Al2Rh3Mn (space group P-3m1, no. 164) by r²SCAN (remark: metallic, and in good metals electrons carry most of the heat) -> B/G 1.83, longitudinal sound velocity 6.38 km s⁻¹, shear wave velocity 3.59 km s⁻¹, Debye velocity 3.99 km s⁻¹, characteristic Debye temperature Θ 500 K, glass limit of κ_lat 1.3 W/m·K